First-principles data

An N atom (bonded to H and 2 C) of gaseous N,N'-diisopropyl-N'',N''-dimethylguanidine (Hguan) (isolated molecule) was studied in r2SCAN on r2SCAN+rVV10 geometries, where its Bader effective charge of nitrogen in the ground state equals -1.23 e and its Bader atomic charge q(N) in the core-hole final state, hole charge counted equals -1.18 e.
The reaction NH2* + Si(OH)(OtBu)3 → C12H27O4Si* + NH3 (Si(OH)(OtBu)3 = tris(tert-butoxy)(hydroxy)silane) on a-Si$_3$N$_4$ slab terminated by NH$_2$ (4.3 nm⁻²) and NH (4.3 nm⁻²) (1.16 nm² cell) was studied in rev-vdW-DF2//r2SCAN+rVV10 (remark: not checked against measurements; its edge-sharing tetrahedra may be unusually reactive; one patch of a glass that a learned potential made; the gaseous product is hardly bound there; the slab has a lower form), where its adsorbed-product state energy with respect to the isolated reactants equals -1.31 eV.
Within hybrid DFT (HSE06), Ti substituting for Hf complexed with a vacancy on the O sublattice in monoclinic HfO$_2$ (charge +1, spin 1/2, on the O site with 3 Hf at a mean 2.08 Å, about C1 symmetry, nucleus: O with 2 Hf at 2.00 to 2.10 Å and 1 Ti at 2.11 Å, 2.11 Å from the atom with the most spin) is found to have an isotropic ¹⁷O HFCC of 3.77 MHz, an electron–nuclear dipolar coupling constant T for ¹⁷O (A∥ = A$_{iso}$ + 2T) of -2.36 MHz, a ¹⁷O NQCC of 2.03 MHz, a quadrupole asymmetry parameter of 0.86, a N↑ − N↓ in the atom's Voronoi cell of 0.016 electrons and an integrated s spin density inside the atomic PAW sphere of -0.001 electrons.
Within r2SCAN+rVV10, the reaction Hf(OiPr)4 → Hf(OiPr)3* + OiPr* (Hf(OiPr)4 = tetraisopropoxohafnium) on clean W(110) (1.48 nm² cell) is found to have a d$_{TS}$(Hf–O) of the bond cleaved in the reaction of 3.37 Å and a lower limit on the imaginary-mode wavenumber at the TS of 111 1/cm.
Within RPBE//rev-vdW-DF2, Co(CH$_3$CH(CH$_3$)NCHCNCH(CH$_3$)CH$_3$) on the Si-terminated CoSi$_2$(111) surface (remark: the same calculation in rev-vdW-DF2 missed its lab check) is found to have a formation energy relative to Co(s), CH$_4$(g), NH$_3$(g) and H$_2$(g) of 8.61 eV.
Within RPBE//rev-vdW-DF2, NH$_3$ adsorbed on the Mo(110) surface precovered with 7.1 × 10^14 CO/cm² (1.12 nm² cell) (remark: the same calculation in rev-vdW-DF2 missed its lab check on clean surfaces) is found to have an adsorption energy E$_{ads}$ (negative = bound) of -0.78 eV and an E$_{ads}$ − E$_{ads}$(clean surface), positive if weaker of -0.12 eV.
Within r2SCAN+rVV10, the reaction RuO4 → RuO3* + O* at a full inhibitor layer of CF3COOH (bound by CF3COOH → C2O2F3* + ½ H2; 5.6 per nm²) on bare TiN(100) surface (1.78 nm² cell) (remark: not checked against measurements; other bonds change too; the inhibitors move aside, over an unknown barrier) is found to have an adsorbed-product state energy with respect to the isolated reactants of -0.29 eV.
the aqueous oxidation of the Si-Si bond of SiH(SiH3)2-SiH3 (a cluster model of silicon) by H2O2 with HCl (3 further explicit waters, etchant at 1 mol/L, its parts already together, one-step oxidation) was studied in ωB97M-V/SMD//B3LYP-D4 (remark: this method missed its lab check), where its ΔE$_{elec}$ of the reactant complex vs. separated reactants equals -17.6 kJ/mol, its electronic energy of the transition state relative to the separated reactants (2 Si-O bonds form, Si-Si breaks, O-O breaks and H transfer) equals 92.5 kJ/mol and its electronic energy of the post-reaction complex with respect to the separated reactants equals -516.6 kJ/mol.
Within HSE06 on r2SCAN geometries, a Ga atom (bonded to 4 O at 1.80 to 1.89 Å) in amorphous mixed oxide of indium, gallium and zinc in the atomic proportions 2:3:1 (defect-free, quenched sample 2) (remark: such values missed their lab check; a learned potential made the glass) is found to have a ⁷¹Ga C_Q of -16.0 MHz.
The vacancy-mediated Al self-diffusion jump in Al$_6$Re (Cmcm) (2.51 Å jump with fractional vector 0, -0.26, -0.2, from the 8f Al site to an equivalent one) was studied in DFT (r2SCAN) (remark: not checked against measurements), where its activation barrier for the jump equals 0.70 eV.
Within RPBE//rev-vdW-DF2, the reaction RuH2(PF3)3* → RuH2(PF3)2* + PF3* on Al-terminated RuAl(100) is found to have an activation barrier relative to the adsorbed reactant of 0.44 eV.
Within hybrid DFT (HSE06), O substituting for Se in 2H-MoSe$_2$ is found to have a sole stable charge state of 0.00 e.